DFT results

(20-1) monoclinic Y2Ru2Si2C surface (#12), top layer YSi, then Ru / r2SCAN / outer atoms move out from slab middle (Y) -0.08 Å / outer atoms move out from slab middle (Si) -0.01 Å
(001) tetragonal Rb2CoF4 surface (#139), top layer RbF, then CoF2 / r²SCAN+U / outer atoms move out from slab middle (Rb) -0.01 Å / outer atoms move out from slab middle (F) -0.01 Å
Zr10Al6O (P-31m), (0001) surface, ending in half a plane of Zr2O over Zr3Al3 / r2SCAN / outer atoms move out from slab middle (Zr) 0.02 Å / outer atoms move out from slab middle (O) -0.72 Å
(10-1) monoclinic AgBi3O6 surface (#10), top layer half a layer of Bi, then 2 O / r2SCAN / outer atoms move out from slab middle (Bi) -0.03 Å